Simulation summary

At the TM level, Ga2CrTeO8 in Cmmm shows a magnetic moment per atom of 0.17 μ_B/atom.
At the OFR2 level, ReWTe4 in P-3m1 shows a magnetic moment per atom of 0.14 μ_B/atom.
At the DFT-r2SCAN level, Co2PdPtNi5 in P1 shows a magnetic moment per atom of 0.94 μ_B/atom.
At the DFT-r2SCAN level, Mn2PdNiSb2 in R3m (+2% biaxial strain in the (0001) plane) shows a magnetic moment per atom of 1.38 μ_B/atom.
According to DFT-PBEsol, Ni3Fe in Pmmm has a magnetic moment per atom of 1.10 μ_B/atom. In the lab, Ni3Fe (Cu3Au type, Pm-3m) shows a saturation moment per atom of 1.2 μB (ordered, approximate).
At the DFT-HSE06 level, Mn3P in I-4 shows a magnetic moment per atom of 2.26 μ_B/atom.
According to DFT-HSE06, Sr2VInAl2S8 in P-42m has a magnetic moment per atom of 0.14 μ_B/atom.
According to DFT-PBEsol, HMnOI in Pmc21 (-2% biaxial strain in the (010) plane) has a magnetic moment per atom of 0.00 μ_B/atom.
According to DFT-HSE06, VHfTaO6 in P42nm has a magnetic moment per atom of 0.22 μ_B/atom.
At the DFT (LDA) level, Fe4PtPdNi2 in Cmmm (at 5 GPa) shows a magnetic moment per atom of 1.54 μ_B/atom.
According to DFT-PBEsol, Mn4HgO5 in I4/m (on the lattice of Cd4HgO5) has a magnetic moment per atom of 1.86 μ_B/atom.
At the DFT-PBEsol level, NaSr2Fe2N3 in Cc (on the lattice of NaBa2Fe2N3) shows a magnetic moment per atom of 0.00 μ_B/atom.
According to DFT-r2SCAN, MnTiF6 in Fm-3m (-1.5% biaxial strain in the (111) plane, other dimensions held) has a magnetic moment per atom of 0.62 μ_B/atom.
According to DFT-PBEsol, Fe7Pt in Pmmm has a magnetic moment per atom of 2.26 μ_B/atom.
At the DFT-PBEsol level, Na2ScTiO4 in P2/m shows a magnetic moment per atom of 0.12 μ_B/atom.
According to DFT-PBEsol, TiFe2In in P4/mmm (spins parallel) has a magnetic moment per atom of 0.19 μ_B/atom.
According to DFT-PBEsol, Pb2FeTaO6 in P4/mmm (-2.4% biaxial strain in the (110) plane) (remark: not the ground state) has a magnetic moment per atom of 0.28 μ_B/atom.
According to PBEsol+SOC, V4Cd5O12 in C2/c has a magnetic moment per atom of 0.29 μ_B/atom.
According to DFT-HSE06, Ba6Ni5O15 in R32 (at 9 GPa) has a magnetic moment per atom of 0.08 μ_B/atom.
According to PBEsol+U, LaMnSbO6 in P312 (+1% biaxial strain in the (0001) plane) has a magnetic moment per atom of 0.33 μ_B/atom.
At the DFT-r2SCAN level, ordered Ba0.5Sr0.5CoO3 in P4/mmm (started as P4/m) shows a magnetic moment per atom of 0.59 μ_B/atom.
At the DFT-r2SCAN level, MnFe8Pd2Ni in Pmm2 (+2.4% uniaxial strain along [001], other dimensions held) shows a magnetic moment per atom of 2.28 μ_B/atom.
According to r2SCAN+rVV10, ScMnGe in P4/nmm has a magnetic moment per atom of 1.25 μ_B/atom.
According to SCAN+rVV10, FeCl2F6 in R-3 (at 4.5 GPa) has a magnetic moment per atom of 0.22 μ_B/atom.